Formula	System	Method	N-H bond length of the most positive H [Å]	Zero-point energy [kJ/mol]	Coordination number of Cu
[Cu(C6H18N4)]+ in aqueous media	roughly tetrahedral, singlet, ligand bound by 4 amine N; ligand, in any protonation state: triethylenetetramine	B3LYP-D4/C-PCM with no outer waters	1.022	693.9	4
aqueous [Cu(C2H8N2)3]²⁺	octahedral, doublet, ligand bound by 6 amine N; ligand, in any protonation state: ethylenediamine	B3LYP-D4/C-PCM with no outer waters	1.022	901.7	6